First-principles data

| Crystal | Symmetry | Theory | Average electron effective mass [mₑ] |
|---|---|---|---|
| C12H15Cl2NO2S | Cc | r²SCAN+rVV10 | 28.00 |
| PtTe2F | C2/m | r²SCAN+rVV10 | 0.30 |
| monazite-type YPO4 | - | r2SCAN | 1.80 |
| CsRbSn2As2 | P3m1 | r²SCAN+rVV10 | 0.14 |
| K2NaOCl | Amm2 | r²SCAN+rVV10 | 0.44 |
| K2InGaBr4 | P2/m | r²SCAN+rVV10 | 0.48 |
| Tl6In3Br14 | P3 | r²SCAN+rVV10 | 19.00 |
| C17H16N2O4S | P-1 | r²SCAN+rVV10 | 4.20 |
| CsBiHgTe3 | Cmcm | r²SCAN+rVV10 | 0.13 |
| CsNbSe3 | Cmc2_1 | r²SCAN+rVV10 | 1.10 |
| ZnIn2SnP4 | I-42m | r2SCAN | 0.10 |
| Li2MgNiF6 | R3 | r²SCAN+U | 30.00 |